compound, symmetry, case, functional, remark, result, observed
Be1 Cd3 S2 Se2, "Cmm2, No. 35", -, PBEsol, doubtful, harmonic average of the effective mass of holes over crystal directions 0.915 m_e, -
Cs2LiSbI6, Fm-3m, +0.75% biaxial strain in the (001) plane, PBE+D4, doubtful, harmonic average of the effective mass of holes over crystal directions 0.906 m_e, -
Mo4 S1 Se7, "P3m1, No. 156", "biaxial ε∥ = -1.5%, (0001) plane", LDA, -, harmonic average of the effective mass of holes over crystal directions 1.206 m_e, -
F3 La4 N3, "P2/m, No. 10", "-4.5% biaxial strain parallel to (001), zero out-of-plane strain", r2SCAN, -, harmonic average of the effective mass of holes over crystal directions 1.017 m_e; ΔE vs. the undeformed cell 49.48 meV/atom; mean in-plane normal stress in the tension-positive convention -11.03 GPa, -
copper lead oxide Cu2PbO2, "C2/c, No. 15", -, mBJ, doubtful, harmonic average of the effective mass of holes over crystal directions 2.236 m_e, -
ScLa2InO6, R3, -, LDA, -, harmonic average of the effective mass of holes over crystal directions 1.470 m_e, -
intermetallic Zr2CoAuSn2, "R3m, No. 160", -, PBEsol, -, harmonic average of the effective mass of holes over crystal directions 0.509 m_e; G_VRH 65.88 GPa; modulus of elasticity (Hill average) 169.5 GPa; elastic tensor component C11 213.8 GPa; elastic tensor component C12 95.07 GPa, -
magnesium cadmium zinc oxide MgCd2ZnO4, "R3m, No. 160", -, PBEsol, doubtful: the gap is so narrow that the bands may be inverted, harmonic average of the effective mass of holes over crystal directions 0.226 m_e, -
scandium gallium aluminum nitride ScGaAl2N4, "P3m1, No. 156", "-1.5% biaxial strain parallel to (0001), zero out-of-plane strain", PBEsol, -, harmonic average of the effective mass of holes over crystal directions 0.798 m_e; ΔE vs. the undeformed cell 7.474 meV/atom; mean in-plane normal stress in the tension-positive convention -6.884 GPa, -
As4 B2 Ba3, "P212121, No. 19", "biaxial ε∥ = -1%, (010) plane", PBEsol, -, harmonic average of the effective mass of holes over crystal directions 1.375 m_e; ΔE vs. the undeformed cell 0.929 meV/atom; mean in-plane normal stress in the tension-positive convention -0.502 GPa, -
gallium aluminum antimonide GaAlSb2, "Cm, No. 8", strained +6.75% in shear between [100] and [010], RPBE, -, harmonic average of the effective mass of holes over crystal directions 0.076 m_e, -
yttrium scandium indium nitride YSc2In2N5, "Imm2, No. 44", "uniaxially strained by +1% along [100], zero transverse strain", PBE, doubtful, harmonic average of the effective mass of holes over crystal directions 0.574 m_e, -
InAlSn2O6, R3, -, PBEsol, -, harmonic average of the effective mass of holes over crystal directions 2.215 m_e, -
Ge1 N4 Si2, "Pm, No. 6", "biaxial ε∥ = -0.5%, (100) plane", PBEsol, -, harmonic average of the effective mass of holes over crystal directions 1.213 m_e; ΔE vs. the undeformed cell 0.873 meV/atom; mean in-plane normal stress in the tension-positive convention -2.068 GPa, -
cadmium tin oxide CdSn3O4, -, "nanosheet, +1% in-plane uniaxial strain perpendicular to the shortest lattice vector", PBEsol, doubtful, harmonic average of the effective mass of holes over crystal directions 3.697 m_e, -
rubidium potassium chloride RbK5Cl6, "C2/m, No. 12", "biaxial ε∥ = +2.25%, (100) plane", PBE+D3, -, harmonic average of the effective mass of holes over crystal directions 1.822 m_e; ΔE vs. the undeformed cell 2.503 meV/atom; mean in-plane normal stress in the tension-positive convention 0.520 GPa, -
Ge3 Se4 Sn1, "Pm, No. 6", -, GLLB-SC, -, harmonic average of the effective mass of holes over crystal directions 0.383 m_e, -
molybdenum(IV) sulfide, -, "nanosheet, biaxial in-plane strain ε = +2.4%", BLYP, -, harmonic average of the effective mass of holes over crystal directions 1.604 m_e; ΔE vs. the undeformed cell 14.18 meV/atom; mean in-plane 2D stress (positive = tensile) 3.248 N/m, -
rock-salt CsCl, Fm-3m, -, r2SCAN, doubtful, harmonic average of the effective mass of holes over crystal directions 2.135 m_e, -
CuInP2Se6, -, sheet, PBEsol, doubtful, harmonic average of the effective mass of holes over crystal directions 0.483 m_e, -
Ba1 Ge1 K2 O4, "I-4, No. 82", pressure: 6 GPa, WC, -, harmonic average of the effective mass of holes over crystal directions 1.984 m_e, -
Cd1 H2 O4 Ti1, "Pm, No. 6", -, LDA, -, harmonic average of the effective mass of holes over crystal directions 1.003 m_e, -
BST50, "I4mm, No. 107", strained +4.5% in shear between [001] and [100], LDA, -, harmonic average of the effective mass of holes over crystal directions 1.135 m_e, -
Li2CdSnS4, Pmn21, -, r2SCAN, -, harmonic average of the effective mass of holes over crystal directions 0.711 m_e, -
barium hafnium tin oxide Ba3Hf2SnO9, "P-3m1, No. 164", -, PBEsol, doubtful, harmonic average of the effective mass of holes over crystal directions 1.105 m_e, -
strontium hafnium titanium oxide Sr2HfTiO6, "P4/mmm, No. 123", -, PBEsol, doubtful, harmonic average of the effective mass of holes over crystal directions 1.210 m_e, -
corundum-type gallia, -, -0.75% uniaxial strain parallel to [1-100], PBEsol, doubtful, harmonic average of the effective mass of holes over crystal directions 1.329 m_e, -
GaP, R-3m, +0.5% biaxial strain in the (11-20) plane, PBE+D4, -, harmonic average of the effective mass of holes over crystal directions 0.215 m_e; ΔE vs. the undeformed cell 0.529 meV/atom; mean in-plane normal stress in the tension-positive convention 0.898 GPa, unstrained GaP (phase not stated): hole mass = 0.6 m_e (4 K)
potassium antimonide, "P63/mmc, No. 194", pressure: 4 GPa, vdW-DF2, doubtful, harmonic average of the effective mass of holes over crystal directions 1.145 m_e, -
Bi2 Br1 I1, "Cm, No. 8", strained +1.5% in shear between [100] and [010], PBE+D3(BJ), -, harmonic average of the effective mass of holes over crystal directions 0.516 m_e; ΔE vs. the undeformed cell 0.414 meV/atom; σ_shear 0.242 GPa, -
strontium zirconium tin oxide Sr2ZrSnO6, "I4/m, No. 87", "biaxial ε∥ = +0.75%, (100) plane", PBEsol, doubtful, harmonic average of the effective mass of holes over crystal directions 2.442 m_e, -
strontium scandium hafnium oxide SrSc2HfO6, "Imm2, No. 44", "+1.5% biaxial strain parallel to (001), zero out-of-plane strain", PBEsol, -, harmonic average of the effective mass of holes over crystal directions 1.248 m_e; ΔE vs. the undeformed cell 5.051 meV/atom; mean in-plane normal stress in the tension-positive convention 4.170 GPa, -